Calculations on an m-HfO$_2$ ($\bar{1}$11) slab in vacuum (P21/c, 2 cation layers) (F substituted for O at 2 F per O, 4 O replaced per 44 Å² on each face) with r2SCAN+rVV10 (remark: not checked against measurements; it may have no barrier to the lower form; only metastable) yield a mean bond length in cation layer 1 (counted from the surface, mean of both faces) of 2.078 Å. Calculations on an m-ZrO$_2$ (010) slab in vacuum (P21/c, 8 cation layers) (clean surface) with r2SCAN+rVV10 (remark: not checked against measurements) yield a mean bond length in cation layer 1 (counted from the surface, mean of both faces) of 2.092 Å, a mean bond length in cation layer 2 (counted from the surface, mean of both faces) of 2.145 Å, a mean bond length in cation layer 3 (counted from the surface, mean of both faces) of 2.139 Å and a mean bond length in cation layer 4 (counted from the surface, mean of both faces) of 2.141 Å.